(101) face of α-cristobalite (SiO$_{2}$) bearing 4.9 single silanols (≡Si–OH) per square nanometre, reaction O-H* + ZrCp(NMe2)3 → O-Zr(NMe2)3* + CpH (first ligand exchange), 1.63 nm² cell; HSE06-D3(BJ)//r2SCAN+rVV10 (remark: not checked against measurements); E(pre-reaction complex) − E(surface) − E(gas-phase reactant): -1.14 eV; E$_{rxn}$ at the preferred site among those considered (non-interacting reactants to non-interacting products): -1.02 eV
Si(110) with a monolayer of F (one on each outermost Si atom), etch step (*Si)SiF3 + H2O(g) → *SiH + SiF3(OH)(g) (H2O breaking the last Si-Si back bond; once the site has reacted with 2 F2), 1.25 nm² cell; HSE06-D3(BJ)//r2SCAN+rVV10 with a ωB97M-V cluster correction (remark: not checked against measurements); E$_{ads}$ = E(surface + reactant) − E(surface) − E(reactant): -0.23 eV
Ge(110) with a monolayer of H (one on each outermost Ge atom), etch step (*Ge)(*GeH)2Ge• + CF3I(g) → (*Ge)(*GeH)2GeI + CF3(g) (the dangling bond taking I from CF3I), 1.36 nm² cell; rev-vdW-DF2//r2SCAN+rVV10 (remark: not checked against measurements); E$_{ads}$ = E(surface + reactant) − E(surface) − E(reactant): -0.26 eV; overall reaction energy (isolated reactants to isolated products): -0.20 eV; energy of reaction from infinitely separated reactants to surface-bound products prior to desorption: -0.40 eV; desorption energy of the gas-phase product: 0.20 eV
NH$_{2}$/NH-terminated β-Si$_{3}$N$_{4}$(0001) (6.0 NH$_{2}$/nm², 6.0 NH/nm²), etch step (*N)2(*NH)Si(CF3) + H2O(g) → (*N)2(*NH)Si(OH) + CHF3(g) (H2O replacing CF3), 1.50 nm² cell; HSE06-D3(BJ)//r2SCAN+rVV10 (remark: not checked against measurements); E$_{ads}$ = E(surface + reactant) − E(surface) − E(reactant): -0.47 eV; overall reaction energy (isolated reactants to isolated products): -1.56 eV